ZrMgN2 [R-3m]
functional: HSE06
computed minimum direct band gap: 3.17 eV
computed band gap in the presence of spin-orbit coupling: 2.01 eV

InRu2Gd2 [P4/mbm]
functional: r²SCAN
shear modulus: 19 GPa
tensile modulus: 53 GPa

Pr3CBr5 [P-1]
functional: r2SCAN+rVV10
bulk modulus B0: 24 GPa

Co2P (dicobalt phosphide) [P-6]
functional: r²SCAN
ρ: 7.77 g cm⁻³
energy above the lowest-energy combination of other phases: 59 meV/atom
cohesive energy: 4.68 eV atom⁻¹
electronic density of states at the Fermi level N(EF): 0.16 per eV per atom
measured: Co2P (C23, Pnma): density 7.5 g/cm³

K3Se5 [P1]
functional: HSE06
computed minimum direct band gap: 1.68 eV
computed band gap in the presence of spin-orbit coupling: 1.61 eV

AlNiZr [P-62m]
functional: r²SCAN
shear modulus: 78 GPa
tensile modulus: 198 GPa

Ba5Nb5O17 [Immm], neutral O vacancy, O-rich
functional: r²SCAN
defect formation energy: 4.99 eV

SnCd4Mg11Te16 (101) surface [I-42m]
functional: r²SCAN
surface formation energy: 0.28 J/m²

InPd2Gd2 [P4/mbm]
functional: r²SCAN
ρ: 9.50 g cm⁻³
energy above the lowest-energy combination of other phases: -15 meV/atom
cohesive energy: 4.60 eV atom⁻¹
electronic density of states at the Fermi level N(EF): 0.51 per eV per atom

SrRu2O6 [P-31m], (10-12) surface
functional: r²SCAN
surface formation energy: 0.94 J/m²

Nb3MnS6 [P6322]
functional: r²SCAN
site magnetic moment (max.): 4.13 μ_B
magnetization: 0.27 T
absolute spin polarisation at the Fermi level: 54 %
energetic preference for ferromagnetism over the lowest-lying alternative ordering: 13 meV per magnetic atom

ZrRhSi2 [Pnma], (102) surface
functional: r²SCAN
surface formation energy: 1.70 J/m²

scheelite-type yttrium orthovanadate
functional: r²SCAN
E_surf of the energetically most favourable (001) termination: 0.844 J/m²

Ti5Nb3 [Pmm2]
functional: r²SCAN
bulk modulus B0: 121 GPa

TaPd6Pt [I4/mmm]
functional: r²SCAN
ρ: 13.89 g cm⁻³
energy above the lowest-energy combination of other phases: 16 meV/atom
cohesive energy: 5.15 eV atom⁻¹
electronic density of states at the Fermi level N(EF): 0.39 per eV per atom

K3PdHg2 [Pnma]
functional: r²SCAN
bulk modulus B0: 13 GPa

wurtzite-derived cadmium germanium nitride
functional: r2SCAN+rVV10
bulk modulus B0: 167 GPa

Zr3HfN4 [P-3m1]
functional: r²SCAN
net magnetic moment μ: 0.00 μ_B/atom

SnNbP3O12 [R3], non-spin-polarized
functional: r2SCANh
enthalpy of formation: -2.46 eV atom⁻¹

CaCu3O4 [Pm-3n]
functional: r2SCAN+U
computed band gap volume deformation potential: -0.06 eV
hydrostatic pressure coefficient of Eg: 0.4 meV per GPa
computed volume deformation potential of the minimum direct band gap: -0.44 eV
magnetic moment increase Δμ/μ under 1% tensile volumetric strain: 0.10 %

TlPaO3 [Pm-3m], (100) surface
functional: the study of adsorption in HSE06 (starting from r2SCAN's structures)
HSE06 adsorption energy of CO: -0.30 eV

SnSrGeO5 [C2/c]
functional: HSE06
computed minimum direct band gap: 4.51 eV
computed band gap in the presence of spin-orbit coupling: 4.44 eV

WTaSi4 [P4/mmm]
functional: r²SCAN
ρ: 9.48 g cm⁻³
cohesive energy: 6.11 eV atom⁻¹
electronic density of states at the Fermi level N(EF): 0.179 per eV per atom

ZnSc6Te2 [Pnma]
functional: r2SCAN+rVV10
V/N: 23.0 Å^3/atom